Mg3Ir2RhGa3 (space group P-62m) by DFT-r2SCAN => electronic density of states near the Fermi level (within about 0.2 eV) 0.352 states/eV per atom
MoVSe4 (space group P-6m2, hexagonal) by rVV10 => electronic density of states near the Fermi level (within about 0.2 eV) 0.206 states/eV per atom, electron spin polarization in an energy window around EF -57.01 %, largest local spin magnetic moment μ_spin 0.933 Bohr magnetons
NbNi5 (space group F-43m, cubic), at p = 6 GPa by DFT (LDA) => electronic density of states near the Fermi level (within about 0.2 eV) 0.715 states/eV per atom
YGeS (space group P4/nmm, tetragonal) by DFT-HSE06 => electronic density of states near the Fermi level (within about 0.2 eV) 0.261 states/eV per atom
Sc2CAs (space group P6_3/mmc, hexagonal) by DFT-HSE06 => electronic density of states near the Fermi level (within about 0.2 eV) 0.197 states/eV per atom
WZrTa2Ge2 (space group I4mm, tetragonal), with the lattice vectors of HfZrTa2Ge2 by r2SCAN+SOC => electronic density of states near the Fermi level (within about 0.2 eV) 0.546 states/eV per atom
TiPt6Pd (space group P4/mmm), at 15 GPa by DFT-r2SCAN => electronic density of states near the Fermi level (within about 0.2 eV) 0.809 states/eV per atom
Ir2Au (space group I4/mmm, tetragonal), with the lattice vectors of Ir2Pt by DFT-HSE06 => electronic density of states near the Fermi level (within about 0.2 eV) 0.635 states/eV per atom, mean carrier speed at the Fermi energy 5.165 10⁵ m/s
La2AgCd3 (space group P-6m2, hexagonal), with the lattice vectors of La2AgIn3 by HISS+SOC => electronic density of states near the Fermi level (within about 0.2 eV) 0.880 states/eV per atom
HfTa2Al4 (space group I4/mmm) by DFT-r2SCAN (remark: doubtful: the average over energy may be far from the value at the Fermi level itself, and can even change the other way) => electronic density of states near the Fermi level (within about 0.2 eV) 0.301 states/eV per atom
orthorhombic nickel monosilicide (space group Pnma, orthorhombic) by v2-sregTM (remark: doubtful) => electronic density of states near the Fermi level (within about 0.2 eV) 0.246 states/eV per atom
Zr2RhP (space group Amm2, orthorhombic) by DFT-PBEsol => electronic density of states near the Fermi level (within about 0.2 eV) 0.764 states/eV per atom, mean carrier speed at the Fermi energy 3.292 10⁵ m/s, GH 62.08 GPa, polycrystalline Young's modulus (Hill) 165.8 GPa, directionally averaged bare plasma frequency 3.854 eV, direction-averaged ρλ 12.38 10⁻¹⁶ Ω m²